PBE run on orthorhombic ordered W0.5Mo0.5 (Cmmm, #65), ε_biax = -2% in the (100) plane (remark: without LO-TO splitting) finished: top optical phonon = 268 cm⁻¹
LDA run on AlBAs2, 2D slab (remark: without LO-TO splitting) finished: top optical phonon = 779 cm⁻¹
PBE+D3(BJ) run on 1T-nickel ditelluride (P-3m1, #164), -3% [0001] uniaxial strain (remark: without LO-TO splitting) finished: top optical phonon = 223 cm⁻¹
SevenNet-l3i5 (machine-learned potential) run on tetragonal SbGaN2 (P-4m2, #115) (remark: without LO-TO splitting) finished: top optical phonon = 559 cm⁻¹